Calculated properties

crystal	space group	theory	remark	mixing energy relative to MgCd2ZnTe4 and MgCd2HgTe4 in the Amm2 structure [meV atom⁻¹]
Mg2Cd4ZnHgTe8	Imm2, orthorhombic	DFT-LDA	doubtful: it includes the strain energy of another functional's geometry	0.284